Computed values

- gaseous MoO2Cl2(AsH3)⁻, doublet, in loosely held pieces, anion of: (arsine)dichlorodioxomolybdenum: ωB97X-D3(BJ) zero point energy (ZPE) 0.876 eV